HSE run on C15 LaFe2 finished: density of states within about 0.4 eV of the Fermi level = 0.582 states/eV per atom, spin polarisation near the Fermi level = -34.72 %, largest spin moment on one atom = 3.131 μB
GGA-PBEsol run on PtPd3Al3Si (R3), substitutional Ni impurity at the Pt site, substituted fraction x = 1/4 finished: density of states within about 0.4 eV of the Fermi level = 0.249 states/eV per atom
GGA-PBEsol run on RhPt2Zn (I4/mmm), neutral Pt-on-Zn antisite defect, 32-atom supercell finished: density of states within about 0.4 eV of the Fermi level = 1.040 states/eV per atom, net spin moment of the cell = 0.000 μB, largest spin moment on one atom = 0.000 μB
HSE run on NbRhNi2 (Pmmn), substitutional Pd impurity at the Rh site, substituted fraction x = 1/8 finished: density of states within about 0.4 eV of the Fermi level = 0.389 states/eV per atom
r2SCAN+SOC run on YZr5Zn6 (Immm) finished: density of states within about 0.4 eV of the Fermi level = 0.648 states/eV per atom
HSE12 run on Y8ZnAl2 (P-1) finished: density of states within about 0.4 eV of the Fermi level = 0.671 states/eV per atom
GGA-PBEsol run on Sc5Sb3S (P-31m), substitutional N impurity at the S site, substituted fraction x = 1/6 finished: density of states within about 0.4 eV of the Fermi level = 0.706 states/eV per atom
r²SCAN run on Ag9Cu (P2/m) finished: density of states within about 0.4 eV of the Fermi level = 0.244 states/eV per atom
HSE run on Sr2Mn3As2O2 (C2/m), substitutional P impurity at the As site, substituted fraction x = 1/8 (remark: doubtful: the cell isn't fully relaxed) finished: density of states within about 0.4 eV of the Fermi level = 0.122 states/eV per atom, spin polarisation near the Fermi level = -30.27 %, net spin moment of the cell = 58.86 μB, largest spin moment on one atom = 4.527 μB
LDA run on Pd2InSb (P-6m2), substitutional Bi impurity at the Sb site, substituted fraction x = 1/8 finished: density of states within about 0.4 eV of the Fermi level = 0.489 states/eV per atom
HSE12 run on TaNbC2 (P4/nmm), Mo substituting for Nb, 1 in 8 finished: density of states within about 0.4 eV of the Fermi level = 0.257 states/eV per atom
LDA run on TiS2, substitutional Ta impurity at the Ti site in a sheet, x_Ta = 6.25% finished: density of states within about 0.4 eV of the Fermi level = 0.282 states/eV per atom
r²SCAN run on BaSrMg2Si2 (P4mm), substitutional Sb impurity at the Si site (site 2 of 2), substituted fraction x = 1/16 (remark: doubtful) finished: density of states within about 0.4 eV of the Fermi level = 0.207 states/eV per atom
rMS-RPBEl run on Pt7Cu4 (P-1) finished: density of states within about 0.4 eV of the Fermi level = 0.888 states/eV per atom
HSE run on LaGa6Al (P4/mmm), neutral Al-site vacancy, 32-atom supercell finished: density of states within about 0.4 eV of the Fermi level = 0.302 states/eV per atom
LDA run on ZrTe3 (P2_1/m), substitutional Br impurity at the Te site (site 3 of 3), substituted fraction x = 1/24 (remark: doubtful) finished: density of states within about 0.4 eV of the Fermi level = 0.302 states/eV per atom
HSE12s run on Sc5TeSe5 (P-1), substitutional Cl impurity at the Se site (site 3 of 3), substituted fraction x = 1/15 finished: density of states within about 0.4 eV of the Fermi level = 0.379 states/eV per atom
GGA-PBEsol run on MgTaRh2 (I4/mmm), neutral Ta-site vacancy, 32-atom supercell finished: density of states within about 0.4 eV of the Fermi level = 0.427 states/eV per atom
r²SCAN run on Sc3CoIn2 (P4/mmm), neutral In-site vacancy, 24-atom supercell finished: density of states within about 0.4 eV of the Fermi level = 0.469 states/eV per atom, spin polarisation near the Fermi level = -2.07 %, net spin moment of the cell = 1.846 μB, largest spin moment on one atom = 1.591 μB
r2SCAN+SOC run on Ru7IrSi8 (Fmmm), neutral Ir-on-Si antisite defect (next to 8 Ru), 32-atom supercell (remark: doubtful) finished: density of states within about 0.4 eV of the Fermi level = 0.398 states/eV per atom
r²SCAN run on TaNb2Rh3 (P4/mmm) finished: density of states within about 0.4 eV of the Fermi level = 0.776 states/eV per atom
r2SCAN+rVV10 run on TaMoN (P4/nmm), substitutional Mn impurity at the Ta site, substituted fraction x = 1/8 finished: density of states within about 0.4 eV of the Fermi level = 0.281 states/eV per atom, spin polarisation near the Fermi level = 10.47 %, net spin moment of the cell = 4.176 μB, largest spin moment on one atom = 3.956 μB
r²SCAN run on ScHfRuCo (F-43m), Rh substituting for Co, 1 in 8 (remark: doubtful: the cells may be in different spin or electronic states, so their differences needn't come from the stated change) finished: density of states within about 0.4 eV of the Fermi level = 0.362 states/eV per atom, net spin moment of the cell = 3.112 μB
GGA-PBEsol run on ZrTiNbSb (I4/mmm) finished: density of states within about 0.4 eV of the Fermi level = 0.746 states/eV per atom, shear modulus (Hill average) = 64.60 GPa, Young's modulus (Hill average) = 166.7 GPa, highest zone-centre vibration of the computed cell = 235.9 cm⁻¹, energy of mixing from Ti2NbSb and Zr2NbSb in the P4/mmm structure = 32.77 meV/atom, Poisson's ratio (Hill average) = 0.290
GGA-PBEsol run on Ag3Sn (Pm-3m) (remark: doubtful) finished: density of states within about 0.4 eV of the Fermi level = 0.283 states/eV per atom
LDA run on Ca2InGaN2 (P4mm), neutral Ga-site vacancy, 24-atom supercell finished: density of states within about 0.4 eV of the Fermi level = 0.309 states/eV per atom
HSE run on VMoRu6 (Amm2) finished: density of states within about 0.4 eV of the Fermi level = 0.923 states/eV per atom
r²SCAN run on Nb2RhCo (P4/mmm) finished: density of states within about 0.4 eV of the Fermi level = 0.965 states/eV per atom
GGA-PBEsol run on Zr6FeSi2 (P31m), neutral Zr vacancy (14-fold site), 27-atom cell finished: density of states within about 0.4 eV of the Fermi level = 0.982 states/eV per atom
GGA-PBEsol run on Ca3YHf2As6 (C2/m), neutral As vacancy (site 2 of 2), 36-atom cell finished: density of states within about 0.4 eV of the Fermi level = 0.203 states/eV per atom
MS1 run on ScRuPtSn (I-4m2), neutral Sc-on-Sn antisite defect, 32-atom supercell finished: density of states within about 0.4 eV of the Fermi level = 0.285 states/eV per atom
rev-vdW-DF2 run on TiAsSe4 (P2/m) finished: density of states within about 0.4 eV of the Fermi level = 0.468 states/eV per atom